Computed values

MACE-MPA-0 (machine-learned potential) gives CoCuIn3 (P3m1, trigonal) (biaxially strained by -1% in the (11-20) plane) an energy relative to the unstrained cell of 1.856 meV/atom and a mean in-plane stress, positive in tension of -1.634 GPa.